[DFT-r2SCAN] a-In-Zn-O (cation ratio In:Zn = 1:3), Zn atom (bonded to 4 O; 3.07 Å from the defect) at an O vacancy holding one H (charge -1; as H on metal; the missing O was bonded to 3 In and 1 Zn; nearest metals In at 1.7 Å, Zn at 2.0 Å, Zn at 2.2 Å, Zn at 2.7 Å and Zn at 3.0 Å) (remark: not checked against measurements; a learned potential made the glass; it may ionize in a larger cell; metals trap two of the electrons, and in HSE06 such forms are almost never as stable as charge +1; without the cell's charged background, about 0.2 eV higher per unit of positive charge; with the core hole its sign may differ): initial-state Zn 1s binding-energy shift (relative to its element's mean in the defect-free film) = -0.06 eV, initial-state Zn 1s binding-energy shift (relative to the same atom without the defect) = -0.20 eV
[DFT-PBEsol] monoclinic HfO2 (space group P21/c), interstitial Fe, charge +3, 3 unpaired electrons: on-site force constant of Fe (softest direction) = 8.5 eV/Å², on-site force constant of Fe (intermediate direction) = 34.5 eV/Å², on-site force constant of Fe (stiffest direction) = 38.3 eV/Å²
[transition-state theory on rev-vdW-DF2//r²SCAN+rVV10] SiOCH model surface of methylated a-SiO2 (2.8 Si-CH3/nm², 1.4 OH/nm²), reaction O-H* + Ru(tmm)(CO)3 → O-Ru(CO)3(tmm·H)* (Ru(tmm)(CO)3 = tricarbonyl(trimethylenemethane)ruthenium), A = 1.45 nm², P = 10 Pa (remark: this method missed its lab check on sticking probabilities; one patch of a glass that a learned potential made; the saddle may be that of another motion; the slab may have a lower form): Arrhenius activation energy of the reaction from the adsorbed state (250 °C) = 0.99 eV, log10 of the rate constant of the reaction from the adsorbed state in s⁻¹ (250 °C) = 3.4, log10 of the reverse rate constant in s⁻¹ (250 °C) = 2.4, log10 of the forward rate per site in s⁻¹, ignoring the reverse reaction (250 °C) = -5.7
[ωB97M-V//r²SCAN+rVV10] amorphous Si3N4 with 4.3×10¹⁴ cm⁻² NH2 and 4.3×10¹⁴ cm⁻² NH, reaction N-H* + Ru(EtCp)(NC4H4) → N-Ru(NC4H4)* + EtCpH (Ru(EtCp)(NC4H4) = (ethylcyclopentadienyl)(pyrrolyl)ruthenium), surface cell area 1.16 nm² (remark: r2SCAN+rVV10 missed its lab check on barriers; its edge-sharing tetrahedra may be unusually reactive; one patch of a glass that a learned potential made; the slab has a lower form): activation barrier (from the adsorbed state) = 2.54 eV, transition-state energy (relative to the separated reactants) = 1.48 eV
[ωB97M-V//ωB97X-D3(BJ)] dissociation of Zr(OH)⁺ into Zr⁺ and OH in the gas phase (remark: not checked against measurements; an atom's spin-orbit lowering may be too small): dissociation energy at 0 K = 5.53 eV
[PBE0-D3(BJ)] gas-phase reaction BiMeCl2 → BiCl2 + Me (remark: not checked against measurements): bond dissociation enthalpy at 298 K = 207.1 kJ/mol, reaction entropy at 298 K and 1 bar = 149 J/(mol K)
[DD-PBE0 on HSE06 geometries] diamond cubic Si (space group Fd-3m), Zn on Si's site next to interstitial F, charge 0, spin 1/2, about Cs symmetry, nucleus: Si with 4 Si at 2.35 to 2.36 Å, 5.77 Å from the atom with the most spin (remark: the isotropic part lacks core polarization): isotropic ²⁹Si hyperfine coupling a = -9.49 MHz, axial ²⁹Si hyperfine coupling b (A∥ = a + 2b) = -1.89 MHz
[LAK + Landauer transport] MnP-type NiSi(010) / hcp Ti(0001) junction, stacking from bottom to top, 1:4 coincidence cell, strain ≤ 2.7%, close-packed rows rotated by 13° from one crystal to the next (remark: the same calculation in r2SCAN missed its lab check on sharp joins of pure metals; an idealized interface; a lower structure may exist): specific resistance = 6.54 fΩ m², mean electron reflection probability (incident from the lower NiSi) = 79.1 %, mean electron reflection probability (incident from the upper Ti) = 81.3 %, Landauer conductance per area = 0.1225 ×10¹⁵ S/m²